Computed values

LAK on r2SCAN geometries run on InGaZnO4 (R3m) with Ti on 25% of the Zn sites (3.1×10²¹ cm⁻³), crystal with Ga and Zn in separate layers, periodic array of neutral dopants, at the undoped r2SCAN lattice, no spin-orbit coupling (remark: not checked against measurements; dopant states pin the Fermi level, so the carrier count is an estimate) finished: magnetic moment per dopant = 1.11 μB, magnetic moment on Ti = 0.95 μB, magnetic moment on Ti's neighbors = -0.03 μB
LAK on r2SCAN+rVV10 geometries run on 2H-MoSe2 (P63/mmc) with N on 2.08% of the Se sites (6.7×10²⁰ cm⁻³), bulk layered crystal, periodic array of neutral dopants, at the undoped r2SCAN+rVV10 lattice, no spin-orbit coupling (remark: not checked against measurements; its carriers are neither clearly free nor bound) finished: magnetic moment per dopant = 0.79 μB, magnetic moment on N = 0.14 μB, magnetic moment on N's neighbors = 0.04 μB
r2SCAN run on N-site-doped GaN (P63mc, [Ge]/([Ge]+[N]) = 2.78%, N_Ge = 1.2×10²¹ cm⁻³), periodically doped with neutral impurities, r2SCAN cell parameters from before doping, excluding SOC (remark: not checked against measurements) finished: magnetic moment per dopant = 0.99 μB, magnetic moment on Ge = 0.26 μB, magnetic moment on Ge's neighbors = 0.15 μB
LAK on r2SCAN+rVV10 geometries run on 2H-WSe2 (P63/mmc) with a substitutional N_Se density of 6.7×10²⁰ cm⁻³ (2.08% of the Se sublattice), layered bulk crystal, periodic neutral dopants, pristine r2SCAN+rVV10 cell, no SOC (remark: not checked against measurements; its carriers are neither clearly free nor bound) finished: magnetic moment per dopant = 0.73 μB, magnetic moment on N = 0.11 μB, magnetic moment on N's neighbors = 0.05 μB
r2SCAN run on rhombohedral InGaZnO4 (R3m) with W substituting for 11.1% of the In (1.4×10²¹ dopants per cm³), non-SOC calculation, crystal with distinct Ga and Zn layers, ordered array of charge-neutral dopants, local symmetry Cs, undoped lattice constants from r2SCAN (remark: not checked against measurements; its carriers are neither clearly free nor bound) finished: magnetic moment per dopant = 2.5 μB, magnetic moment on W = 1.94 μB, magnetic moment on W's neighbors = 0.02 μB
r2SCAN run on SiGe (F-43m) with N on 3.12% of the Ge sites (7.3×10²⁰ cm⁻³), ordered alloy, periodic array of neutral dopants, at the undoped r2SCAN lattice, site symmetry 3m, no spin-orbit coupling (remark: not checked against measurements) finished: magnetic moment per dopant = 1 μB, magnetic moment on N = 0.06 μB, magnetic moment on N's neighbors = 0.24 μB
HSE06 on r2SCAN geometries run on N-doped Si (Fd-3m, 9.2×10²⁰ cm⁻³, 1.85 at.% substitutional N), periodically repeated neutral impurity with 3m point symmetry, at the pure host's r2SCAN lattice constants, SOC not included (remark: not checked against measurements; another form is close in energy, and other methods may prefer it) finished: magnetic moment per dopant = 0.99 μB, magnetic moment on N = 0.06 μB, magnetic moment on N's neighbors = 0.24 μB
r2SCAN run on SnO2 (P42/mnm) at a substitutional Mo doping level of 8.6×10²⁰/cm³ (3.12% of Sn positions), periodically doped with neutral impurities, r2SCAN cell parameters from before doping, excluding SOC (remark: not checked against measurements; dopant states pin the Fermi level, so the carrier count is an estimate) finished: magnetic moment per dopant = 1.93 μB, magnetic moment on Mo = 1.62 μB, magnetic moment on Mo's neighbors = 0.01 μB
LAK on r2SCAN geometries run on Ge (Fd-3m) with Te on 1.56% of the Ge sites (6.8×10²⁰ cm⁻³), periodic array of neutral dopants, at the undoped r2SCAN lattice, no spin-orbit coupling, conduction band edge taken at L (remark: not checked against measurements) finished: magnetic moment per dopant = 0.13 μB, magnetic moment on Te = 0.00 μB, magnetic moment on Te's neighbors = 0.06 μB